First-principles data

crystal & symmetry & system & theory & remark & result \\
\hline
Bi2Nb9S16 & C2/m & far configuration & HSE06+D3(BJ) & - & electronic DOS in a window of about ±0.4 eV centered on the Fermi energy 0.383 states/eV per atom \\
Pt2SnSr5 & I4/mcm & Ca at the Sr position (3-fold site), 10% Ca doping & SOGGA11 & - & electronic DOS in a window of about ±0.4 eV centered on the Fermi energy 0.553 states/eV per atom \\
MgAgSn & I4/mmm & neutral Mg vacancy, 30-atom cell & HISS & - & electronic DOS in a window of about ±0.4 eV centered on the Fermi energy 0.308 states/eV per atom \\
Ge2SSe & P3m1 & Bi at the Se position, site fraction 1/9 & rVV10 & - & electronic DOS in a window of about ±0.4 eV centered on the Fermi energy 0.148 states/eV per atom \\
LaMgSb2 & P4/nmm & neutral La self-interstitial, cell size N_atoms = 64 & DFT (r2SCAN) & - & electronic DOS in a window of about ±0.4 eV centered on the Fermi energy 0.432 states/eV per atom \\
SnTi3 & Pm-3m & Cr at the Sn position, site fraction 1/8 & DFT (PBEsol) & - & electronic DOS in a window of about ±0.4 eV centered on the Fermi energy 1.326 states/eV per atom \\
Al11RuY & C2/m & - & HISS & - & electronic DOS in a window of about ±0.4 eV centered on the Fermi energy 0.326 states/eV per atom \\
AgMg4PdPt2 & R-3m & neutral Pd vacancy, cell size N_atoms = 32 & DFT (PBEsol) & - & electronic DOS in a window of about ±0.4 eV centered on the Fermi energy 0.331 states/eV per atom \\
CrPt6V & P4/mmm & Au at the Pt position (next to 8 Pt and 4 V), site fraction 1/24 & DFT (r2SCAN) & - & electronic DOS in a window of about ±0.4 eV centered on the Fermi energy 0.905 states/eV per atom; spin polarization near the Fermi level 52.14 %; total spin magnetic moment of the cell 17.71 μB; largest local spin magnetic moment μ_spin 3.355 μB \\
MnNb2Si2 & P4/mbm & - & r²SCAN+rVV10 & not the ground state & electronic DOS in a window of about ±0.4 eV centered on the Fermi energy 0.418 states/eV per atom; spin polarization near the Fermi level 29.35 %; largest local spin magnetic moment μ_spin 3.456 μB \\
CHf6N6Zr & Cm & P at the N position (site 2 of 6), site fraction 1/18 & HSE03 & - & electronic DOS in a window of about ±0.4 eV centered on the Fermi energy 0.249 states/eV per atom \\
As3Mo4P & Pm & Ni at the As position (site 1 of 3), site fraction 1/12 & DFT (PBEsol) & - & electronic DOS in a window of about ±0.4 eV centered on the Fermi energy 0.616 states/eV per atom \\